HSE predicts that Nb6WAl (Pm-3) (remark: doubtful: it includes the strain energy of another functional's geometry) has an energy of formation of -0.14 eV/atom. GGA-PBEsol predicts that In3AsS3 (Cm) (remark: without LO-TO splitting) has a top optical phonon of 336 cm-1.